When fluorine in an interstitial position neighboring a substitutional silicon impurity at the gallium site in InGaZnO₄ (space group P2/m) (Ga and Zn ordered in rows, charge +1, spin 1/2, about C1 symmetry, nucleus: Zn with 5 O at 1.95 to 2.17 Å, 2.0 Å from the atom with the most spin) is calculated with r2SCAN on HSE06 geometries (remark: a lower, rearranged state exists), the CQ(⁶⁷Zn) is -22.6 MHz and the N↑ − N↓ in the atom's Voronoi cell is 0.002 electrons.
When hydrogen in an interstitial position neighboring a substitutional copper impurity at the zinc site in zincite (ZnO) (charge +1, spin 1/2, about Cs symmetry, nucleus: Zn with 4 O at 1.96 to 1.98 Å, 3.37 Å from the atom with the most spin, mean of 2 alike) is calculated with PBEsol on HSE06 geometries, the CQ(⁶⁷Zn) is 5.57 MHz and the N↑ − N↓ in the atom's Voronoi cell is 0.003 electrons.